Computed values

r2SCAN meta-GGA predicts that V4ZnC2As in P-6m2 has a plasma energy of 2.55 eV, an rms electron group velocity at EF of 2.46 ×10⁵ m/s, a product of resistivity and mean free path of 20.4 ×10⁻¹⁶ Ω m², a smallest principal plasma frequency of 2.44 eV, a plasma frequency along the direction where it is highest of 2.77 eV and a resistivity scaling figure of merit ρλ for the best axis of 18.3 ×10⁻¹⁶ Ω m².
HSE06 hybrid DFT gives LiMnUSe₄ in Imma, no. 74 a calculated electronic band gap of 0.28 eV.